DFT results

AuCu2GaS4 (space group I-42m, no. 121), under biaxial strain of -1% in the (001) plane; DFT (r2SCAN); volume 19.0 Å³/atom
Zn2Sb2O7 (space group C2/m, no. 12), -1.2% uniaxial deformation along [001]; PET-OMat-S (machine-learned potential); volume 15.0 Å³/atom
Fe2Pd (space group P-3m1, no. 164); MACE-MPA-0 (machine-learned potential); volume 13.4 Å³/atom
Na5CuN2 (space group I4/mmm, no. 139), P = 2 GPa; MACE-MPA-0 (machine-learned potential); volume 22.2 Å³/atom
PbBi4S7 (space group Cm, no. 8); r2SCAN+rVV10; volume 26.1 Å³/atom
BiS2 (space group C2/m, no. 12), +0.8% uniaxial deformation along [001]; rev-vdW-DF2; volume 24.0 Å³/atom
HfTiNi2Si2 (space group R3m), -0.5% biaxial strain in the (0001) plane; MACE-MPA-0+D3(BJ) (machine-learned potential); volume 14.7 Å³/atom
GeH4 (space group C2/c, no. 15); r2SCAN+rVV10; volume 12.1 Å³/atom